Simulation summary

amorphous Si2N2O, one Kr atom, at one cell's lowest site, centred 2.4 Å from the nearest atom of the undisturbed glass, closest contact Kr to O 2.65 Å by PBE0-D3(BJ) on r²SCAN+rVV10 geometries (remark: not checked against measurements; a learned potential made the glass) → solution energy (from the free gas, negative if bound) 1.27 eV
amorphous InGaZnO4 generated with a cooling rate of 3 K/ps, O atom (bonded to 2 In and 1 Ga; 2.90 Å from the defect) at interstitial H (charge +1; as a hydroxyl; nearest metals Zn at 2.3 Å, In at 2.7 Å, In at 2.7 Å, In at 2.8 Å and Zn at 3.0 Å) by DFT-r2SCAN (remark: not checked against measurements; a learned potential made the glass; without the cell's charged background, about 0.2 eV higher per unit of positive charge; with the core hole its sign may differ) → initial-state O 1s binding-energy shift (relative to its element's mean in the defect-free film) 0.18 eV, initial-state O 1s binding-energy shift (relative to the same atom without the defect) 0.06 eV